{"formula": "Nb on Mo's site beside O on Se's site in free-standing monolayer 2H-MoSe2", "xc": "r2SCAN+rVV10", "remark": "not checked against measurements", "E_bind for neutral pair from neutral constituents (positive if bound) [eV]": 0.33}
{"formula": "monoclinic ZrO2", "sg": "P2_1/c", "case": "defect pair of a niobium-for-zirconium substitution and a gallium-for-zirconium substitution (NbZr–GaZr), in its lowest form at each charge", "xc": "hybrid DFT (HSE06)", "remark": "the pair may not be bound; not checked against measurements", "relaxation volume in charge state -2 with the Fermi level at the valence band maximum [Å³]": -1.5, "relaxation volume ΔV_rel of the -2 charge state, Fermi energy at the conduction band edge [Å³]": -0.4}
{"formula": "reaction iPr-dad* → CH3CH(CH3)NCHCH* + CH3CH(CH3)N* on Ni/Si-terminated NiSi(010) (axes b < a < c)", "case": "iPr-dad: 1,4-diisopropyl-1,4-diazabutadiene", "xc": "RPBE//rev-vdW-DF2", "remark": "not checked against measurements; may include a sideways shift of the top layer, which this method favours", "ΔE_rxn (species adsorbed separately) [eV]": -0.94}
{"formula": "amorphous indium gallium oxide with an atomic In:Ga ratio of 3:1", "case": "In atom (bonded to 6 O; to 5 O without the defect; 2.88 Å from the defect) at interstitial H (charge +1; as a hydroxyl; nearest metals In at 2.5 Å, In at 2.7 Å, In at 2.9 Å, In at 3.2 Å and In at 3.3 Å)", "xc": "LAK on r2SCAN geometries", "remark": "such values missed their lab check, which had only other elements; a learned potential made the glass; the sign means little, as η is near 1", "C_Q(¹¹⁵In) [MHz]": 195}
{"formula": "bare TiN(111), ending in Ti", "case": "surface Ti atom (bonded to 3 N, and to O and Ru of the adsorbate; 0.2 Å above the adsorbate-free surface's top heavy atom) beside reacted RuO4 (split into Ru (on Ti) and 4 × O (on Ti)), coverage 1.08 per nm²", "xc": "RPBE ΔSCF on r2SCAN+rVV10 geometries", "remark": "its lab check passed, but had no case like this; its calibration, in a metal, may not carry over; other products may be lower", "binding energy of the Ti 2p3/2 photoemission line (zero at the Fermi level, calibrated using one measured line) [eV]": 454.64}
{"formula": "Cu2Al3", "sg": "P-3m1", "case": "free-standing 0.61 nm thick (11-20) film, 3 atomic layers", "xc": "PBEsol on rescaled r2SCAN geometries", "Fermi-level DOS per atom [states/(eV atom)]": 0.280}
{"formula": "α-Al2O3", "case": "defect pair of a zirconium-for-aluminum substitution and a nitrogen-for-oxygen substitution (ZrAl–NO), charge 0, C1 symmetry, local vibrational mode: the only one, mainly a stretch of Zr-N", "xc": "DFT (r2SCAN)", "remark": "its lab check passed, but had no case like this", "harmonic wavenumber ν̃ [cm^-1]": 976, "harmonic LVM frequency (defect nitrogen as ¹⁵N instead of ¹⁴N) [cm^-1]": 951}
{"formula": "single In adatom at a type-A step edge (square microfacet) of Re(0001)", "xc": "DFT (PBEsol)", "remark": "the same calculation in r2SCAN+rVV10 missed its lab check on metal adatoms", "step-foot adsorption energy, E_ads = E(slab+atom) − E(slab) − E(atom) [eV]": -4.025}
{"formula": "AlCpI2 adsorbed on Al/Cu-terminated η2-CuAl(001) (axes b < c < a)", "xc": "rev-vdW-DF2", "remark": "an adsorbate's ring lies on the surface, and has nearly left its metal", "d_Al–I of the adsorbed species [angstrom]": 2.69}
{"formula": "Ti", "sg": "P6_3/mmc", "case": "Ni substituting for Ti at the unstable stacking fault for 1/3[-12-10] slip on (10-10)", "xc": "PBEsol on r2SCAN geometries", "remark": "not checked against measurements", "segregation energy at the site closest to the fault plane (negative = bound) [eV]": 0.081, "ΔE_seg (most favorable site near the fault, negative = segregation favored) [eV]": -0.401}
{"formula": "reaction SiH(CH3)3(g) → SiC(s) + H2(g) + 2 CH4(g)", "xc": "optB88-vdW//rev-vdW-DF2", "remark": "not checked against measurements", "electronic energy of reaction [eV]": -0.40, "Gibbs reaction energy at 200 °C, all gases at 1 bar each [eV]": -1.51, "Gibbs reaction energy at 300 °C, all gases at 1 bar each [eV]": -1.70, "Gibbs reaction energy at 400 °C, all gases at 1 bar each [eV]": -1.89}
{"formula": "antipolar orthorhombic (Pbca) HfO2 co-doped with 6.25 cat.% Mg and 12.5 cat.% Ta", "case": "stress-free, one quasi-random Hf26Ta4Mg2O64 cell", "xc": "r2SCAN+rVV10", "remark": "not checked against measurements", "relative energy with respect to the ferroelectric Pca2_1 phase [meV per formula unit]": -13.1}